DFT results

Task: estimate the DFT (r2SCAN) result for VRhGe (#62).
Answer: formation enthalpy -0.5 eV atom⁻¹

Q: What does DFT (r2SCAN) give for YAl<sub>4</sub>N<sub>5</sub> (#31)?
A: The formation enthalpy is -1.6 eV atom⁻¹.